{"formula": "rhombohedral Sb2TeS2", "sg": "R-3m", "case": "electrons", "xc": "r2SCAN + SOC", "remark": "The undoped crystal's own electrons and holes change the coefficient by 10 μV/K or more up to 10¹⁹ per cm³ at 900 K, and the second set's often at heavier doping and lower temperature too. Those values hang on the gap, and on giving electrons and holes the same relaxation time. r2SCAN usually makes a gap too narrow. HSE06 gives these bands a gap of 1.08 eV", "Seebeck coefficient at 900 K (doping 1e+18 per cm³) [μV/K]": -279, "Seebeck coefficient at 900 K (doping 1e+19 per cm³) [μV/K]": -441, "Seebeck coefficient at 900 K (doping 1e+20 per cm³) [μV/K]": -274, "Seebeck coefficient at 900 K (doping 1e+21 per cm³) [μV/K]": -130}